When monoclinic rubidium scandium fluoride (Rb₂ScF₅) (space group C2/m) is calculated with r2SCAN shifted to the HSE06 gap, the E_onset (direct absorption, α = 1/μm) is 9.25 eV, the calculated absorption onset relative to the band gap is 0.04 eV, the E_onset (direct absorption, α = 10/μm) is 9.65 eV, the direct contribution to the absorption coefficient at 589 nm is 0.00 per μm and the theoretical maximum power conversion efficiency of a 0.5 μm thick solar cell from direct absorption is 0.0 %.

We ran r2SCAN+rVV10 shifted to the HSE06 gap on monoclinic (N₂H₅)(N₅) (space group P2₁/c) and found that its E_onset (direct absorption, α = 1/μm) is 6.83 eV, its calculated absorption onset relative to the band gap is 0.09 eV, its E_onset (direct absorption, α = 10/μm) is 7.58 eV, its direct contribution to the absorption coefficient at 589 nm is 0.00 per μm and its theoretical maximum power conversion efficiency of a 0.5 μm thick solar cell from direct absorption is 0.0 %.

When trigonal TlAgTeF₆ (space group P3) is calculated with r2SCAN shifted to the HSE06 gap, the E_onset (direct absorption, α = 1/μm) is 5.01 eV, the calculated absorption onset relative to the band gap is 0.32 eV, the E_onset (direct absorption, α = 10/μm) is 5.56 eV, the direct contribution to the absorption coefficient at 589 nm is 0.00 per μm and the theoretical maximum power conversion efficiency of a 0.5 μm thick solar cell from direct absorption is 0.0 %.

When tetragonal lead gallium fluoride (PbGaF₅) (space group I4/m) is calculated with r2SCAN shifted to the HSE06 gap, the E_onset (direct absorption, α = 1/μm) is 6.71 eV, the calculated absorption onset relative to the band gap is 0.34 eV, the E_onset (direct absorption, α = 10/μm) is 7.01 eV, the direct contribution to the absorption coefficient at 589 nm is 0.00 per μm and the theoretical maximum power conversion efficiency of a 0.5 μm thick solar cell from direct absorption is 0.0 %.

We ran r2SCAN shifted to the HSE06 gap on trigonal Pb₃Zn₃PoO₆(PO₄)₂ (space group P321) and found that its E_onset (direct absorption, α = 1/μm) is 3.60 eV, its calculated absorption onset relative to the band gap is 0.09 eV, its E_onset (direct absorption, α = 10/μm) is 3.70 eV, its direct contribution to the absorption coefficient at 589 nm is 0.00 per μm and its theoretical maximum power conversion efficiency of a 0.5 μm thick solar cell from direct absorption is 0.9 %.

We ran r2SCAN shifted to the HSE06 gap on monoclinic calcium aluminum protactinium oxide (CaAlPaO₅) (space group C2/c) and found that its E_onset (direct absorption, α = 1/μm) is 5.67 eV, its calculated absorption onset relative to the band gap is 0.23 eV, its E_onset (direct absorption, α = 10/μm) is 6.12 eV, its direct contribution to the absorption coefficient at 589 nm is 0.00 per μm and its theoretical maximum power conversion efficiency of a 0.5 μm thick solar cell from direct absorption is 0.0 %.

We ran r2SCAN+rVV10 shifted to the HSE06 gap on orthorhombic EuAtCl (space group Pnma) and found that its E_onset (direct absorption, α = 1/μm) is 3.39 eV, its calculated absorption onset relative to the band gap is 0.20 eV, its E_onset (direct absorption, α = 10/μm) is 4.09 eV, its direct contribution to the absorption coefficient at 589 nm is 0.00 per μm and its theoretical maximum power conversion efficiency of a 0.5 μm thick solar cell from direct absorption is 1.8 %.

When triclinic Rb₂B₄O₇ (space group P1̄) is calculated with r2SCAN shifted to the HSE06 gap, the E_onset (direct absorption, α = 1/μm) is 7.18 eV, the calculated absorption onset relative to the band gap is 0.80 eV, the E_onset (direct absorption, α = 10/μm) is 8.36 eV, the direct contribution to the absorption coefficient at 589 nm is 0.00 per μm and the theoretical maximum power conversion efficiency of a 0.5 μm thick solar cell from direct absorption is 0.0 %.